With PBEsol, we obtain for PdCoNi6 [Pmm2] a net moment of 0.7 μB per atom.

Calculations on Heusler TiFe2Ge with r²SCAN yield a volume of 12 Å³ per atom.

With LDA, we obtain for hexagonal ZrO [P-62m] (+1.5% biaxial strain in the (0001) plane) a theoretical band gap of 0.0 eV.

Calculations on V6MnCo [Amm2] with r²SCAN yield an energy of formation of -0.1 eV per atom.

With MACE-MPA-0 (machine-learned potential), we obtain for W5MoN6 [P3m1] ((0001) biaxial strain, ε = +2%) a volume of 12 Å³ per atom.

Calculations on Mg5PdIn [P4/mmm] with GAM yield a density of states within about 0.2 eV of the Fermi level of 0.343 states/eV per atom.

With r²SCAN+D3(BJ), we obtain for C10H8Br2Cl2N2Pt [P-1] (P = 2 GPa) a lowest optical phonon at the zone centre (negative if imaginary) of 47.75 cm⁻¹.

With PBEsol, we obtain for CuGeP2 [Ama2] a density of states within about 0.4 eV of the Fermi level of 0.328 states/eV per atom and an energy relative to the I-42d order of 1.422 meV/atom.

With rev-vdW-DF2, we obtain for manganese ditelluride [R-3m] ((0001) biaxial strain, ε = -2.4%) a strain normal to the (0001) plane of 3.201 %.

With MACE-MPA-0 (machine-learned potential), we obtain for W4C3 [R-3m] an energy of formation of 0.1 eV per atom.

With rVV10, we obtain for C4H10Se [P1] a theoretical smallest direct gap of 3.334 eV.

As measured, unstrained Ti3AlC2 (MAX phase, P63/mmc) has a band gap of 0 eV (a metal, no gap). Calculations on titanium aluminum carbide 312 MAX phase ((11-20) biaxial strain, ε = -3%) with HSE06 yield a theoretical band gap of 0.0 eV.

With LDA, we obtain for Ba2YAgO4 [P4/mmm] (P = 5 GPa) a volume of 18 Å³ per atom.

With r²SCAN+D3(BJ), we obtain for Pd5SnTe2 [I4/mmm] ((001) biaxial strain, ε = -1%) a density of states within about 0.2 eV of the Fermi level of 0.318 states/eV per atom, an energy relative to the unstrained cell of 1.637 meV/atom and a mean in-plane stress, positive in tension of -1.500 GPa.

With PET-MAD-S 1.6 (machine-learned potential), we obtain for Ca4ZnTe4S [Immm] an energy of formation of -1.6 eV per atom.

Calculations on Ti2ZrCo3 [P4/mmm] (on the lattice of Hf2ZrCo3) with PBEsol+SOC (remark: doubtful) yield a net moment of 0.4 μB per atom.

With r²SCAN, we obtain for a sheet of BiSb3SeTe5 (+4% uniaxial strain in its plane, at right angles to a shortest lattice vector, other dimensions held) (remark: doubtful) an ionization potential of 5.2 eV.

With PBEsol, we obtain for SrAg2AlSe4 [I222] a density of states within about 0.2 eV of the Fermi level of 0.309 states/eV per atom.

With r²SCAN+rVV10, we obtain for BaFe4O7 [P63/m] (remark: not the ground state) a largest spin moment on one atom of 4.103 μB.

With HSE06+D3(BJ), we obtain for C2H8IN [C2/m] (at 1.5 GPa) a theoretical smallest direct gap of 5.909 eV.

With MACE-MPA-0 (machine-learned potential), we obtain for HfAgSiAs [P4/nmm] a volume of 18 Å³ per atom.

With MS-B86bl, we obtain for Mg4HfZrFe2Rh8 [I4/mmm] (remark: doubtful: the average over energy may be far from the value at the Fermi level itself, and can even change the other way) a density of states within about 0.4 eV of the Fermi level of 0.308 states/eV per atom and a spin polarisation near the Fermi level of 6.18 %.

Calculations on ZnVO3 [R-3] with PET-OMat-S (machine-learned potential) yield a volume of 11 Å³ per atom.

With PBEsol, we obtain for ScPd6In2 [P-62m] a volume of 16 Å³ per atom.